DFT (r2SCAN) gives Sc4In (I4/mmm) a states at the Fermi level of 0.56 per eV per atom.
DFT (r2SCAN) predicts that tetragonal CuAu$_{6}$In$_{2}$ (P4$_{2}$/mnm, #136) has a field gradient Vzz (Cu) of -2.05 ×10²¹ V/m², a field gradient's asymmetry (Cu) of 0.43, a quadrupole coupling size (Cu) of 10.9 MHz, a highest NQR line (Cu) of 5.62 MHz, a field gradient Vzz (In) of -2.60 ×10²¹ V/m² and a field gradient's asymmetry (In) of 0.97.
DFT (r2SCAN) predicts that ThMgPd2Ge2 (P-3m1) has a field gradient Vzz (Ge) of 4.93 ×10²¹ V/m², a field gradient's asymmetry (Ge) of 0.00, a quadrupole coupling size (Ge) of 23.4 MHz and a highest NQR line (Ge) of 3.90 MHz.
DFT (r2SCAN) gives monoclinic V$_{5}$Al$_{2}$H$_{2}$ (C2/m, #12) a quadrupole coupling size (H) of 0.033 MHz and a highest NQR line (H) of 0.029 MHz.
DFT (r2SCAN) predicts that Y6SnSe3S2 (C2/m) has a nearest neighbours (Y–S) of 2.75 Å, a nearest neighbours (Y–Se) of 2.86 Å and a nearest neighbours (Y–Sn) of 2.93 Å.
DFT (r2SCAN) predicts that NiAuIn2 (P-3m1) has a quadrupole coupling size (In) of 216 MHz and a highest NQR line (In) of 36.0 MHz.
hybrid DFT (HSE06) predicts that rhombohedral Na$_{2}$LiLaBr$_{6}$ (R3, #146) has a computed band gap of 5.57 eV.
hybrid DFT (HSE06) gives K6CoF8 (R-3m) a computed band gap of 4.60 eV.
DFT (r2SCAN) predicts that orthorhombic Ba$_{2}$Au$_{3}$Zn (Fmmm, #69) has a computed band gap of 0.00 eV.
r²SCAN shifted to the HSE06 gap+SOC predicts that Cs2PbBrCl3 (I4mm) has a refractive index at 589 nm (across c) of 2.01 and a refractive index at 589 nm (along c) of 1.89.
DFT (r2SCAN) gives orthorhombic SrAl$_{3}$AmO$_{7}$ (Cmm2, #35) a largest spin moment within a sphere of 5.43 μB and a best other order less best altermagnet of -0.3 meV per magnetic atom.
r²SCAN+SOC gives Li2Tl2SeS3 (C2) a valence split off energy of 0.15 eV, a valence spin splitting of 6 meV, a valence spin splitting coefficient α of 0.30 eV Å, a conduction spin splitting of 4 meV and a conduction spin splitting coefficient α of 0.19 eV Å.